With RPBE, we obtain for a tin substitutional on silicon in α-molybdenum disilicide (remark: not checked against measurements) a lowest principal value of the force dipole tensor (positive when it dilates the crystal) of 11.2 eV, a middle principal value of the elastic dipole tensor P_ij (positive = expands the crystal) of 11.2 eV and a largest principal value of the elastic dipole tensor (positive for lattice expansion) of 14.7 eV.

With DFT (LDA), we obtain for AbA/CaC/AcA/CaC-stacked 4-layer WSe2 (stacking listed bottom to top, anions in uppercase) (remark: not checked against measurements; the LDA lacks long-range dispersion) an interlayer binding energy per interface of 13.10 meV Å⁻².

Calculations on a Ga atom (bonded to 4 O at 1.81 to 1.93 Å) in amorphous In-Ga-Zn-O (In:Ga:Zn = 1:3:2) (defect-free, melt-quenched sample 2) with r²SCAN with semicore states (remark: such values missed their lab check; a learned potential made the glass) yield a ⁷¹Ga NMR quadrupolar coupling parameter C_Q of 20.8 MHz.

Calculations on a magnesium substitutional on gallium in monoclinic gallium oxide (charge 0, spin 1/2, on the Ga site with 6 O at a mean 2.00 Å, about C1 symmetry, nucleus: Ga with 4 O at 1.81 to 1.92 Å, 1.92 Å from the atom with the most spin) with hybrid DFT (HSE06) (remark: the isotropic part lacks core polarization) yield a smallest-magnitude principal value of the ⁶⁹Ga hyperfine tensor of -71.7 MHz, an intermediate-magnitude principal value of the ⁶⁹Ga hyperfine tensor of -76.4 MHz and a ⁶⁹Ga A-tensor eigenvalue of largest magnitude of -79.6 MHz.

Calculations on the gas-phase reaction Cr(CO)5(NMe3) → Cr(CO)4(NMe3) + CO with a collision-limit estimate on PBE0-D3(BJ) (remark: not checked against measurements) yield an upper-bound log10 k(p→∞) at 200 °C, with k in s⁻¹ of 2.6, an upper-bound log10 k(p→∞) at 300 °C, with k in s⁻¹ of 5.5 and an upper-bound log10 k(p→∞) at 400 °C, with k in s⁻¹ of 7.5.

Calculations on gaseous SnH3(OiPr)⁻ (doublet, anion of: trihydrido(isopropoxo)tin) with ωB97X-D3(BJ) yield a Hirshfeld charge q(Sn) of 0.04 e, a minimum Hirshfeld atomic charge among terminal H atoms on the central Sn of -0.20 e, a maximum Hirshfeld charge among terminal H ligands on the Sn center of -0.15 e, a Hirshfeld charge of the isopropoxy group of -0.52 e, a Hirshfeld spin population on the Sn atom of 0.60 and a minimum Hirshfeld spin population on a terminal H atom bonded to the central Sn of 0.01.

With rev-vdW-DF2, we obtain for S* on Cu(110) (S areal density 1.8 nm⁻², minimum-energy site) a S height above the topmost atoms of the clean surface of 1.09 Å, a nearest S–Cu separation of 2.38 Å and a Bader charge on S of -0.66 e.

With r²SCAN+rVV10, we obtain for an NbOI2-type monolayer of NbOCl2 (at +2% biaxial strain, uniform polarization reversal at fixed lattice, at the transition state) (remark: not checked against measurements) a shortest Nb-O bond distance (Nb coordination number 6) of 1.79 Å, a largest Nb–O interatomic distance for Nb with 6 neighbours of 2.15 Å, a shortest Nb-Cl bond distance (Nb coordination number 6) of 2.44 Å and a largest Nb–Cl interatomic distance for Nb with 6 neighbours of 2.54 Å.

With PBE0-D3(BJ)//ωB97X-D3(BJ), we obtain for gaseous GaH2(NH2) (name: amidodihydridogallium) (remark: not checked against measurements; the ion is at best metastable) an adiabatic electron affinity EA_ad of -0.09 eV and a vertical electron detachment energy of the anion of 0.63 eV.

Calculations on an isolated pair of neutral Au and Pb atoms (lowest electronic state found, the interaction energy over the bare nuclei's repulsion) with scalar-relativistic r²SCAN (remark: not checked against measurements) yield a screening function at an interatomic distance of 1 Å of 0.00431 and a screening function at an interatomic distance of 1.1 Å of 0.00305.

With ωB97X-D3(BJ), we obtain for gaseous Si(OH)(OtBu)2⁺ (singlet, cation of: bis(tert-butoxo)(hydroxo)silicon) a Hirshfeld charge q(Si) of 0.79 e, a charge on the hydroxy group from Hirshfeld population analysis of -0.01 e and a Hirshfeld charge on each tert-butoxo ligand of 0.11 e.

With scalar-relativistic ωB97M-V, we obtain for the Br + Cd system (two neutral atoms in free space) (lowest state found, head-on (180° c.m. scattering), c.m. energies) (remark: not checked against measurements) a distance of closest approach at 1000 eV of 0.662 Å and a distance of closest approach at 3000 eV of 0.4695 Å.